First-principles data

Q: What does r²SCAN+rVV10 give for SnZrPo (P4/nmm)?
A: The absorption of a small sphere in water (400 to 700 nm) is 9.0 μm²/μm³ and the absorption of a small sphere in water (700 to 1350 nm) is 3.4 μm²/μm³.